Computed values

DFT-HSE06 run on Cs4Sn3PbSb4 (P3m1, no. 156) finished: energy of formation = -0.37 eV/atom